First-principles data

## H$_{3}$PO$_{4}$-aided aqueous reaction of water with the SiO$_{2}$ model cluster Si(OSiH$_{3}$)$_{2}$Cl-OSiH$_{3}$ that breaks the Si–O bond, with 3 extra explicit water molecules and 1 M etchant, via an associative route
r2SCAN-D4/SMD//B3LYP-D4 results
remark: this method missed its lab check
ΔG(IM2) relative to isolated reactants (adduct, T = 25 °C): 42.3 kJ/mol
ΔG(TS3, Si–O cleavage) vs. separated reactants at 25 °C: 56.8 kJ/mol

## Si-O bond breaking by H$_{3}$PO$_{4}$(aq) in SiO$_{2}$ modeled as a SiF$_{3}$-OSi(OH)F$_{2}$ cluster, with 3 extra explicit water molecules and 1 M etchant, via an associative route
ωB97M-V/C-PCM//B3LYP-D4 results
remark: this method missed its lab check
ΔG(IM2) relative to isolated reactants (adduct, T = 25 °C): 10.3 kJ/mol
ΔG of the product complex vs. separated reactants (25 °C): 23.3 kJ/mol